Task: estimate the ωB97M-V//r2SCAN+rVV10 result for the reaction [C4H7O2]* + Hf(NMe2)4 → NMe2* + [C4H7O2]Hf(NMe2)3 (Hf(NMe2)4 = tetrakis(dimethylamido)hafnium) at a full inhibitor layer of butanoic acid (bound by nPrCOOH + OH* → C4H7O2* + H2O; 3.4 per nm²) on amorphous SiO2 with 4.1 OH/nm² (lateral cell area: 1.45 nm²) (remark: not checked against measurements; one patch of a glass that a learned potential made; the slab has a lower form).
Answer: reaction energy with the products still adsorbed, referenced to the separated reactants -2.00 eV